First-principles data

Li$_{3}$Sc (Pm$\bar{3}$m) by DFT-PBEsol -> N(E) within ~0.4 eV of E$_{F}$ 1.312 states/eV per atom, VRH shear modulus G 6.26 GPa, Young's modulus E in the Hill approximation 17.23 GPa, VRH Poisson's ratio 0.376
ordered Sn$_{0.25}$Ge$_{0.75}$ (P6$_{3}$mc), $\mathrm{Al_{Sn}}$ defect, 12.5% Al by DFT-PBE -> N(E) within ~0.4 eV of E$_{F}$ 0.123 states/eV per atom
NbMoV8Si6 (I-42m) by revTPSS -> N(E) within ~0.4 eV of E$_{F}$ 0.711 states/eV per atom
TaIrSi (Pnma) by DFT-PBEsol -> N(E) within ~0.4 eV of E$_{F}$ 0.315 states/eV per atom